Al3B5As8 in #8, point defect Si(B) (site 1 of 5), dopant: Si, 20% | PBE+D3(BJ) | DOS near E_F (about ±0.4 eV): 0.154 states/eV per atom
Sc2AgTiN4 in #187, neutral point defect V(Ti), 32 atoms/cell | WC | DOS near E_F (about ±0.4 eV): 0.310 states/eV per atom
Ge3C in #160, neutral point defect V(Ge) (next to 1 C), 28 atoms/cell | r2SCAN | DOS near E_F (about ±0.4 eV): 0.144 states/eV per atom
Hf5ZrN6 in P-6m2, B substituting for N (site 1 of 3), 16.7% B | rSCAN | DOS near E_F (about ±0.4 eV): 0.322 states/eV per atom
Ti3MoAl8 in Imm2 | PBE | DOS near E_F (about ±0.4 eV): 0.560 states/eV per atom
TaW2N3 in #38, point defect C(N) (next to 6 W), with 16.7% carbon, at -1.5% equibiaxial strain parallel to the (100) plane ({0001} in the hexagonal setting) | PBEsol | DOS near E_F (about ±0.4 eV): 0.336 states/eV per atom
Ta2VN3 in #174, point defect Hf(Ta) (6-fold site), dopant: Hf, 25% | AM05 | DOS near E_F (about ±0.4 eV): 0.192 states/eV per atom
CoNiCuAl in #119, neutral point defect Co(Al), 32 atoms/cell | PBEsol | DOS near E_F (about ±0.4 eV): 1.069 states/eV per atom | DOS spin polarization near E_F: -51.43 % | net spin magnetisation per cell: 10.89 μB | highest spin magnetic moment among all atomic sites: 1.554 μB
InAsSb2Se2Te4 in #44 | PBE | DOS near E_F (about ±0.4 eV): 0.537 states/eV per atom
NbSiC2 in #186 | r2SCAN | DOS near E_F (about ±0.4 eV): 0.376 states/eV per atom
TiN, point defect Pb(Ti), on 1 of 16 sublattice sites | vdW-DF-cx | DOS near E_F (about ±0.4 eV): 0.385 states/eV per atom
Si8C7Ge in #6, point defect N(C) (site 1 of 7), dopant: N, 7.14% | PBEsol (remark: doubtful: the cells may differ in a second way, such as a distortion that only some of them made, so their differences needn't come from the stated change) | DOS near E_F (about ±0.4 eV): 0.124 states/eV per atom
NiCuAl3 in #164 | rev-vdW-DF2 | DOS near E_F (about ±0.4 eV): 0.198 states/eV per atom
Ti3NiSi4 in #26, point defect Ta(Ti) (site 3 of 3), dopant: Ta, 16.7% | PBE | DOS near E_F (about ±0.4 eV): 0.547 states/eV per atom
TaNb2Cr3N6 in P31m | PBEsol | DOS near E_F (about ±0.4 eV): 0.573 states/eV per atom | DOS spin polarization near E_F: -10.59 % | highest spin magnetic moment among all atomic sites: 1.148 μB | ΔE_mix vs. P3m1 NbCrN2 and P3m1 TaCrN2: -1.420 meV/atom
HfZrTiN3 in #5, point defect S(N) (site 3 of 3), on 1 of 15 sublattice sites | WC | DOS near E_F (about ±0.4 eV): 0.396 states/eV per atom
MnVC2 in #187, neutral point defect Vac(V), 36 atoms/cell | PBE | DOS near E_F (about ±0.4 eV): 0.414 states/eV per atom
NbMoCN in #156, neutral point defect V(C), 36 atoms/cell | PBEsol | DOS near E_F (about ±0.4 eV): 0.377 states/eV per atom
La4InSnGe4 in #83, neutral point defect V(Ge), 30 atoms/cell | r2SCAN+SOC | DOS near E_F (about ±0.4 eV): 0.468 states/eV per atom
ordered Hf0.5Zr1.5NbN3 in #187, point defect Sn(Zr) (site 1 of 2), dopant: Sn, 8.33% | r2SCAN | DOS near E_F (about ±0.4 eV): 0.322 states/eV per atom
TaMoS2Te2 in #156, point defect Bi(Te) (next to 3 Mo), dopant: Bi, 25% | r2SCAN+rVV10 (remark: doubtful) | DOS near E_F (about ±0.4 eV): 0.574 states/eV per atom
LiPtGa2 in Fm-3m, Mg substituting for Ga, 1 in 16 | AM05 | DOS near E_F (about ±0.4 eV): 0.238 states/eV per atom
InMnO3 in #194, neutral point defect V(O) (3-fold site), 30 atoms/cell | vdW-DF (remark: not the ground state) | DOS near E_F (about ±0.4 eV): 0.184 states/eV per atom | DOS spin polarization near E_F: 7.37 % | net spin magnetisation per cell: 23.27 μB | highest spin magnetic moment among all atomic sites: 3.664 μB
Mg5Hg3 in P63/mcm | PBE | DOS near E_F (about ±0.4 eV): 0.317 states/eV per atom